Computed values

rev-vdW-DF2 run on Cl atom transfer from adsorbed AlClF2 to the Al-terminated Al3Ta(110) surface, leaving AlF2* (remark: this method missed its lab check) finished: activation barrier relative to the adsorbed reactant = 0.76 eV, energy of the activated complex relative to the reactant in the gas phase = -1.68 eV
r2SCAN+rVV10 run on clean Si(001)-2×1, gain peak (mostly the Si-H stretch of SiH3 bonded to C) in the infrared difference spectrum (after less before, reacting groups only, field normal to the surface, 20 cm-1 line width) of the step SiH4(g) → SiH3* + H* (at the two atoms of one dimer (bare Si and bare C)), 2.4 nm² cell (remark: not checked against measurements; this method's intensities are noisy on Si and Ge, and weak ones by twofold or more; the structure has an imaginary mode, so may not be a minimum; the product may have lower forms) finished: increase in IIR per cell, reported as one line of the same peak amplitude = 31 km/mol
RPBE//r2SCAN+rVV10 run on bare Mo(110), reaction Co(C5H5)(CO)* → Co(C5H5)* + CO* (further dissociation; following CoCp(CO)2 → Co(C5H5)(CO)* + CO*; the grafted Co is bonded to three Mo of the surface), 1.12 nm² cell (remark: not checked against measurements; its electronic state is in doubt) finished: Ea = 0.18 eV
PBE0-D3(BJ)//ωB97X-D3(BJ) run on ionizing electron–Al(OH)2 collision producing Al(OH) + OH⁺ + 2e in the gas phase (remark: not checked against measurements) finished: thermochemical threshold Eth(0 K) = 16.31 eV